Computed values

Fe4SbSn [P-62m, No. 189] was studied in DFT-r2SCAN, where its shear modulus μ equals 35 GPa and its elastic modulus equals 85 GPa.

Ni11Y3 [Fm-3m, No. 225] was studied in DFT-r2SCAN, where its shear modulus μ equals 57 GPa and its elastic modulus equals 146 GPa.

Within DFT-r2SCAN, PdSb7Ti3 [Pnma, No. 62] is found to have a shear modulus μ of 54 GPa and an elastic modulus of 136 GPa.

Within r2SCAN+rVV10, Cu4KSn2 [R-3m, No. 166] is found to have a shear modulus μ of 21 GPa and an elastic modulus of 55 GPa.

GaGePd2 [P2_1, No. 4] was studied in DFT-r2SCAN, where its shear modulus μ equals 45 GPa and its elastic modulus equals 122 GPa.

Au2Ta [I4/mmm, No. 139] was studied in DFT-r2SCAN, where its shear modulus μ equals 55 GPa and its elastic modulus equals 149 GPa.

I3La2Li [I4/mmm, No. 139] was studied in r2SCAN+rVV10, where its shear modulus μ equals 15 GPa and its elastic modulus equals 39 GPa.

Rb2B10O14(OH)4·H2O [P-1, No. 2] was studied in DFT-r2SCAN, where its shear modulus μ equals 16 GPa and its elastic modulus equals 42 GPa.

Within DFT (LDA), TiTaNbC3 [Imm2] is found to have a shear modulus μ of 231 GPa and an elastic modulus of 560 GPa.

Within DFT-r2SCAN, BaMg2O7Si2 [C2/c, No. 15] is found to have a shear modulus μ of 43 GPa and an elastic modulus of 106 GPa.

Within r2SCAN+rVV10, AcBN2 [R-3c] is found to have a shear modulus μ of 50 GPa and an elastic modulus of 133 GPa.

Within DFT-r2SCAN, Bi2GaMn2Rh4 [Cmcm, No. 63] is found to have a shear modulus μ of 34 GPa and an elastic modulus of 88 GPa.

Within DFT-r2SCAN, Ca3HfO7Sn [Pmc2_1, No. 26] is found to have a shear modulus μ of 75 GPa and an elastic modulus of 192 GPa.

Within DFT-r2SCAN, Ca4Cu3Ga [Pm, No. 6] is found to have a shear modulus μ of 10 GPa and an elastic modulus of 27 GPa.

Within r2SCAN+rVV10, Cl6TlY [P2_1/c, No. 14] is found to have a shear modulus μ of 15 GPa and an elastic modulus of 38 GPa.

Within DFT-r2SCAN, GaTi3 [I4/mmm, No. 139] is found to have a shear modulus μ of 66 GPa and an elastic modulus of 166 GPa.

Within r2SCAN+rVV10, O7Pd2Y2 [Fd-3m, No. 227] is found to have a shear modulus μ of 102 GPa and an elastic modulus of 262 GPa.

Within DFT-r2SCAN, Al6Dy5LaO18 [Pmc2_1, No. 26] is found to have a shear modulus μ of 126 GPa and an elastic modulus of 314 GPa.

O6Pt2Ti [P4_2/mnm, No. 136] was studied in r2SCAN+U, where its shear modulus μ equals 85 GPa and its elastic modulus equals 229 GPa.

Within DFT-r2SCAN, Sc5AsS6 [P1] is found to have a shear modulus μ of 45 GPa and an elastic modulus of 110 GPa.

O5V2 [P2_1/m, No. 11] was studied in r2SCAN+U+rVV10, where its shear modulus μ equals 29.5 GPa and its elastic modulus equals 74.7 GPa.

Within r2SCAN+D4, Br2NbSeTe [P-1, No. 2] is found to have a shear modulus μ of 13 GPa and an elastic modulus of 33 GPa.

Within DFT-r2SCAN, Ba2La8Al2Bi2O3 [I4/mmm] is found to have a shear modulus μ of 30 GPa and an elastic modulus of 75 GPa.

CoNiSi2 [R3] was studied in DFT-r2SCAN, where its shear modulus μ equals 101 GPa and its elastic modulus equals 265 GPa.

Within r2SCAN+rVV10, BaIrGeO [P4/nmm] is found to have a shear modulus μ of 56 GPa and an elastic modulus of 146 GPa.

O6RbTi2Y [P4/mmm, No. 123] was studied in r2SCAN+rVV10, where its shear modulus μ equals 44 GPa and its elastic modulus equals 113 GPa.

Within r2SCAN+rVV10, ReSSe [F-43m, No. 216] is found to have a shear modulus μ of 61 GPa and an elastic modulus of 152 GPa.

Within DFT-r2SCAN, Co13Ni16 [I-43m, No. 217] is found to have a shear modulus μ of 65 GPa and an elastic modulus of 176 GPa.

Within DFT-r2SCAN, Hf8N12ScTi [C2/m, No. 12] is found to have a shear modulus μ of 160 GPa and an elastic modulus of 388 GPa.

GaHf4N2Sn2 [P-6m2, No. 187] was studied in DFT-r2SCAN, where its shear modulus μ equals 79 GPa and its elastic modulus equals 199 GPa.

Within r2SCAN+rVV10, Cs3CuLi2Te3 [P-1, No. 2] is found to have a shear modulus μ of 10 GPa and an elastic modulus of 26 GPa.

As2Ir12Ta3 [C222, No. 21] was studied in DFT-r2SCAN, where its shear modulus μ equals 160 GPa and its elastic modulus equals 407 GPa.